Computed values

With r²SCAN+rVV10 on rev-vdW-DF2 geometries, we obtain for an ordered monolayer of the silanetriol C2H8O3Si (O-H* + R-Si(OH)3 → O-Si(OH)2R* + H2O, R = ethyl) on hexagonal 4H-SiC(0001) with one OH per top-layer Si (coverage 4.88 molecules nm⁻², 2 per surface cell) (remark: this kind of calculation missed its lab check; on the hexagonally stacked one of this polytype's two terraces; such changes were mostly too negative; the silanes aren't cross-linked; the uncoated slab has two close forms, which differ in work function) a WF shift vs. uncoated substrate (flat-band vacuum-level step) of -0.13 eV. Calculations on an ordered monolayer of the amine C18H39N (R-NH2 → RNH2*, R = octadecyl) on uncoated rutile-phase TiO2(110) (coverage 2.61 molecules nm⁻², 1 per surface cell) with optB88-vdW on rev-vdW-DF2 geometries (remark: this kind of calculation missed its lab check; sensitive to the slab's thickness; such changes were mostly too negative) yield a WF shift vs. uncoated substrate (flat-band vacuum-level step) of -1.85 eV. Calculations on an ordered monolayer of the sulfonic acid C6H6O3S (R-SO3H → RSO3* + ½ H2, R = phenyl) on bare Ag(111) (3.47 molecules per nm², 1 per cell) with rev-vdW-DF2 (remark: this kind of calculation missed its lab check; such changes were mostly too negative) yield a work function difference (coated minus uncoated) of -1.12 eV. Calculations on an ordered monolayer of the carboxylic acid C12H24O3 (R-COOH → RCOO* + ½ H2, R = 11-hydroxyundecyl) on bare Au(111) substrate (coverage 3.92 molecules nm⁻², 2 per surface cell) with BEEF-vdW on rev-vdW-DF2 geometries (remark: this kind of calculation missed its lab check; such changes were mostly too negative; without the herringbone reconstruction) yield a work function difference (coated minus uncoated) of -0.13 eV. With r²SCAN+rVV10 on rev-vdW-DF2 geometries, we obtain for an ordered monolayer of the sulfonic acid C18H38O3S (R-SO3H → RSO3* + H*, R = octadecyl, H* on a surface anion) on bare β-Ga2O3(010) (1.46 molecules per nm², 1 per cell) (remark: this kind of calculation missed its lab check; such changes were mostly too negative) a WF shift vs. uncoated substrate (flat-band vacuum-level step) of -0.69 eV. With BEEF-vdW on rev-vdW-DF2 geometries, we obtain for an ordered monolayer of the amine C12H27N (R-NH2 → RNH2*, R = dodecyl) on bare Pd(111) substrate (coverage 4.36 molecules nm⁻², 2 per surface cell) (remark: this kind of calculation missed its lab check; r2SCAN+rVV10's magnetism here may be an artefact; such changes were mostly too negative) a work function difference (coated minus uncoated) of -2.87 eV. With rev-vdW-DF2, we obtain for an ordered monolayer of the amine C6H7N (R-NH2 → RNH2*, R = phenyl) on bare Ni(111) (3.85 molecules per nm², 2 per cell) (remark: this kind of calculation missed its lab check; such changes were mostly too negative) a work function difference (coated minus uncoated) of -2.22 eV. With r²SCAN+rVV10 on rev-vdW-DF2 geometries, we obtain for an ordered monolayer of the thiol C6H5F9S (R-SH → RS* + H*, R = 1H,1H,2H,2H-perfluorohexyl, H* on a surface anion) on unmodified GaN (10-10) surface (coverage 2.43 molecules nm⁻², 2 per surface cell) (remark: this kind of calculation missed its lab check; such changes were mostly too negative) a WF shift vs. uncoated substrate (flat-band vacuum-level step) of 0.00 eV. With rev-vdW-DF2, we obtain for an ordered monolayer of the phosphonic acid C6H7O3P (R-PO(OH)2 → RPO3H* + H*, R = phenyl, H* on a surface anion) on bare tetragonal SrTiO3(001), TiO2-ended (coverage 2.2 molecules nm⁻², 2 per surface cell) (remark: this kind of calculation missed its lab check; such changes were mostly too negative) a WF shift vs. uncoated substrate (flat-band vacuum-level step) of -0.82 eV. With rev-vdW-DF2, we obtain for an ordered monolayer of the alkyne C8H6 (R-C≡CH → RCC* + ½ H2, R = phenyl) on bare Al(111) substrate (coverage 4.84 molecules nm⁻², 2 per surface cell) (remark: this kind of calculation missed its lab check; such changes were mostly too negative; a thicker slab binds a little more weakly) a work function difference (coated minus uncoated) of -1.07 eV. Calculations on an ordered monolayer of the carboxylic acid C19H38O2 (R-COOH → RCOO* + ½ H2, R = octadecyl) on unmodified ZrN (100) surface (coverage 4.77 molecules nm⁻², 1 per surface cell) with optB88-vdW on rev-vdW-DF2 geometries (remark: this kind of calculation missed its lab check; such changes were mostly too negative; noisy by about 0.05 eV) yield a work function difference (coated minus uncoated) of 0.23 eV. Calculations on an ordered monolayer of the amine C10H6F17N (R-NH2 → RNH2*, R = 1H,1H,2H,2H-perfluorodecyl) on uncoated rutile-phase GeO2(110) (coverage 2.24 molecules nm⁻², 2 per surface cell) with BEEF-vdW on rev-vdW-DF2 geometries (remark: this kind of calculation missed its lab check; sensitive to the slab's thickness; such changes were mostly too negative) yield a WF shift vs. uncoated substrate (flat-band vacuum-level step) of -1.55 eV. With optB88-vdW on rev-vdW-DF2 geometries, we obtain for an ordered monolayer of the phosphonic acid C10H6F17O3P (R-PO(OH)2 → RPO3* + H2, R = 1H,1H,2H,2H-perfluorodecyl) on bare Pt(111) substrate (coverage 2.5 molecules nm⁻², 1 per surface cell) (remark: this kind of calculation missed its lab check; such changes were mostly too negative; noisy by about 0.05 eV) a work function difference (coated minus uncoated) of 0.44 eV. Calculations on an ordered monolayer of the carboxylic acid C8H8O2 (R-COOH → RCOO* + ½ H2, R = benzyl) on bare Cu(111) substrate (coverage 3.64 molecules nm⁻², 1 per surface cell) with BEEF-vdW on rev-vdW-DF2 geometries (remark: this kind of calculation missed its lab check; such changes were mostly too negative) yield a work function difference (coated minus uncoated) of -0.49 eV. Calculations on an ordered monolayer of C6H6O (R-OH → RO* + ½ H2, R = phenyl) on bare Ru(0001) substrate (coverage 3.17 molecules nm⁻², 1 per surface cell) with optB88-vdW on rev-vdW-DF2 geometries (remark: this kind of calculation missed its lab check; such changes were mostly too negative; noisy by about 0.05 eV; a ring has leant over, and binds through its carbons) yield a work function difference (coated minus uncoated) of -1.39 eV. Calculations on an ordered monolayer of the sulfonic acid C10H5F17O3S (R-SO3H → RSO3* + ½ H2, R = 1H,1H,2H,2H-perfluorodecyl) on unmodified RuAl (110) surface (coverage 3.19 molecules nm⁻², 2 per surface cell) with optB88-vdW on rev-vdW-DF2 geometries (remark: this kind of calculation missed its lab check; r2SCAN+rVV10's magnetism here may be an artefact; such changes were mostly too negative; noisy by about 0.05 eV) yield a work function difference (coated minus uncoated) of 0.52 eV. Calculations on an ordered monolayer of the sulfonic acid C10H5F17O3S (R-SO3H → RSO3* + H*, R = 1H,1H,2H,2H-perfluorodecyl, H* on a surface anion) on uncoated rutile-phase SnO2(110) (coverage 2.33 molecules nm⁻², 1 per surface cell) with BEEF-vdW on rev-vdW-DF2 geometries (remark: this kind of calculation missed its lab check; sensitive to the slab's thickness; such changes were mostly too negative) yield a WF shift vs. uncoated substrate (flat-band vacuum-level step) of -0.79 eV. Calculations on an ordered monolayer of the thiol C12H10S (R-SH → RS* + ½ H2, R = biphenyl-4-yl) on bare Co(0001) substrate (coverage 3.17 molecules nm⁻², 1 per surface cell) with rev-vdW-DF2 (remark: this kind of calculation missed its lab check; such changes were mostly too negative) yield a work function difference (coated minus uncoated) of -1.38 eV. With BEEF-vdW on rev-vdW-DF2 geometries, we obtain for an ordered monolayer of the phosphonic acid C8H19O3P (R-PO(OH)2 → RPO3H* + ½ H2, R = octyl) on unmodified NiAl (110) surface (coverage 3.46 molecules nm⁻², 2 per surface cell) (remark: this kind of calculation missed its lab check; such changes were mostly too negative) a work function difference (coated minus uncoated) of -1.61 eV. Calculations on an ordered monolayer of the phosphonic acid C4H11O3P (R-PO(OH)2 → RPO3H* + ½ H2, R = butyl) on bare Re(0001) (4.36 molecules per nm², 2 per cell) with rev-vdW-DF2 (remark: this kind of calculation missed its lab check; such changes were mostly too negative) yield a work function difference (coated minus uncoated) of -2.62 eV. Calculations on an ordered monolayer of the carboxylic acid C13H23F3O2 (R-COOH → RCOO* + H*, R = 12,12,12-trifluorododecyl, H* on a surface anion) on bare w-ZnO(10-10) (coverage 2.39 molecules nm⁻², 2 per surface cell) with optB88-vdW on rev-vdW-DF2 geometries (remark: this kind of calculation missed its lab check; such changes were mostly too negative) yield a WF shift vs. uncoated substrate (flat-band vacuum-level step) of -0.67 eV. Calculations on an ordered monolayer of the sulfonic acid C4H10O3S (R-SO3H → RSO3* + ½ H2, R = butyl) on bare Ir(111) (4.49 molecules per nm², 2 per cell) with optB88-vdW on rev-vdW-DF2 geometries (remark: this kind of calculation missed its lab check; such changes were mostly too negative; noisy by about 0.05 eV) yield a work function difference (coated minus uncoated) of -1.64 eV. Calculations on an ordered monolayer of the alkyne C10H18 (R-C≡CH → RCC* + ½ H2, R = octyl) on bare Rh(111) substrate (coverage 4.6 molecules nm⁻², 2 per surface cell) with rev-vdW-DF2 (remark: this kind of calculation missed its lab check; such changes were mostly too negative) yield a work function difference (coated minus uncoated) of -1.46 eV. Calculations on an ordered monolayer of the phosphonic acid C6H7O3P (R-PO(OH)2 → RPO3H* + ½ H2, R = phenyl) on unmodified TiC (100) surface (coverage 3.57 molecules nm⁻², 1 per surface cell) with r²SCAN+rVV10 on rev-vdW-DF2 geometries (remark: this kind of calculation missed its lab check; such changes were mostly too negative) yield a work function difference (coated minus uncoated) of -0.43 eV.